First-principles data

At the GGA-PBE level, Ga1 Pb1 Sr2 [Amm2] shows a net magnetic moment of 0.00 μB per atom.
At the GGA-PBE level, Ca3AlN [P63/mmc] shows a net magnetic moment of 0.00 μB per atom.
At the r²SCAN level, CaNH [R3m] shows a net magnetic moment of 0.00 μB per atom.
According to r²SCAN, Ba3 Ge4 K1 [P2/m] has a net magnetic moment of 0.00 μB per atom.
According to r²SCAN, Rb2LiH2(BH4) [P-4m2] has a net magnetic moment of 0.00 μB per atom.
According to r²SCAN, Ag1 Fe1 Se2 [Pna21] has a net magnetic moment of 0.00 μB per atom.
At the r2SCAN+rVV10 level, arsenopyrite-type RuSbTe [P21/c] shows a net magnetic moment of 0.00 μB per atom.
At the vdW-DF3-opt2 level, Cd1 H6 Ir1 K1 [F-43m] shows a net magnetic moment of 0.00 μB per atom.
At the r2SCAN+rVV10 level, Cl1 S1 Sb1 [Pnma] shows a net magnetic moment of 0.00 μB per atom.
At the r2SCAN+rVV10 level, MoSi2P2Te2 [P-6m2] shows a net magnetic moment of 0.00 μB per atom.
According to r2SCAN+rVV10, BaPtSb2 [Cmcm] has a net magnetic moment of 0.00 μB per atom.
According to rev-vdW-DF2, I2 Pb1 [P63/mmc] has a net magnetic moment of 0.00 μB per atom.
According to r²SCAN, Be4 C3 Cr1 [R-3m] has a net magnetic moment of 0.00 μB per atom.
According to r²SCAN, CsCl-type CaHg has a net magnetic moment of 0.00 μB per atom.
At the HSE level, B2 O6 Sr1 Ti1 [R-3] shows a net magnetic moment of 0.00 μB per atom.
At the r²SCAN level, La1 O6 Ti1 V1 [Pna21] shows a net magnetic moment of 0.00 μB per atom.